a shorted capacitor of polar (Pca21) ZrO2 (111) between Ru(0001) electrodes, 6 cation planes thick, hcp Ru strained to fit the film, abrupt single-domain model, polarization counted from cubic fluorite, polarized from bottom to top, with one O vacancy just under cation plane 2 from the bottom (by its place in the cubic fluorite), on a site that is fourfold in the bulk, one per 46 Å², neutral cell; r2SCAN+rVV10 (remark: not checked against measurements; the defect may be spread over several sites); nearest Zr-to-vacancy distance (relaxed) 2.09 Å; nearest O-to-vacancy distance (relaxed) 1.79 Å